DFT results

AlZn3Ag4Ca2 [C222], Cd_Zn (8-fold site), 1-in-9 replacement by DFT-r2SCAN -> a 5.935 Å, b 5.974 Å, c 11.56 Å, average distance from the impurity site to the 8 nearest atoms 2.881 Å, volume change per atom 1.315 %
Hf5Zr3N8 [P2/m] by DFT-r2SCAN -> a 5.574 Å, b 3.206 Å, c 10.65 Å, ∠(a, c) of the conventional cell 100.2 °
LaCu2GeSi [I4mm] by DFT-r2SCAN -> a 4.188 Å, c 10.00 Å
PdTi6Sb [Pm-3] by DFT-r2SCAN -> a 5.120 Å